Simulation summary

C$_{18}$H$_{26}$N$_2$O$_{14}$S$_2$ (P$\bar{1}$, no. 2) | r2SCAN | non-SOC r2SCAN band gap: 3.31 eV
RbAgPS$_3$ (C2/m, no. 12) | r2SCAN | non-SOC r2SCAN band gap: 2.05 eV
Cd$_2$(PO$_4$)(OH) (P$\bar{1}$, no. 2) | r2SCAN | non-SOC r2SCAN band gap: 2.90 eV
Be$_2$V$_2$O$_7$ (C2/c, no. 15) | r2SCAN | non-SOC r2SCAN band gap: 3.21 eV
NaBi(SO$_4$)$_2$ (P2$_1$/m, no. 11) | r2SCAN | non-SOC r2SCAN band gap: 4.94 eV
CaBi2O3(TeO3) (R3) | r2SCAN | non-SOC r2SCAN band gap: 2.68 eV
Mg4SnSe6 (Cc) | r2SCAN | non-SOC r2SCAN band gap: 2.23 eV
C$_3$H$_{10}$Cl$_5$Hg$_2$N (P$\bar{1}$, no. 2) | r2SCAN | non-SOC r2SCAN band gap: 3.28 eV
ordered Na$_{1.5}$Li$_{0.5}$HfO$_3$ (C2/m, no. 12) | r2SCAN | non-SOC r2SCAN band gap: 5.42 eV
Ca4(CN2)N2 (Pnma) | r2SCAN | non-SOC r2SCAN band gap: 2.14 eV
Rb$_2$SiCl$_5$F (I4mm, no. 107) | r2SCAN | non-SOC r2SCAN band gap: 4.15 eV
C$_{11}$H$_9$ClO$_4$ (P2$_1$, no. 4) | r2SCAN | non-SOC r2SCAN band gap: 2.25 eV
CdRhF5 (C2/c) | r2SCAN | non-SOC r2SCAN band gap: 1.31 eV
KLiZrTe$_3$ (P2$_1$/m, no. 11) | r2SCAN | non-SOC r2SCAN band gap: 0.63 eV
KBeCl$_3$ (C2/m, no. 12) | r2SCAN | non-SOC r2SCAN band gap: 6.61 eV
Bi$_2$MgSe$_4$ (R$\bar{3}$m, no. 166) | r2SCAN | non-SOC r2SCAN band gap: 1.04 eV